DFT results

S1 Se1 [P1] by r2SCAN+rVV10 => average Bader volume of Se 27.0 Å³, average Bader volume of S 24.4 Å³
Mo15 W1 [Cmmm] by r2SCAN => cell volume per atom 16 Å^3/atom
N1 S5 Y5 [C2/m] by r2SCAN => Drude plasma frequency 3.76 eV, rms electron group velocity at EF 6.61 ×10⁵ m/s, ρ0λ product 23.8 ×10⁻¹⁶ Ω m², lowest Drude plasma frequency 3.29 eV, Drude plasma energy (maximum over directions) 4.21 eV, ρ × λ (best axis) 19.8 ×10⁻¹⁶ Ω m²
Hf3Zn [Pm-3m] by r2SCAN => ε1 at 633 nm -8.2, imaginary part of the dielectric constant at a wavelength of 633 nm 26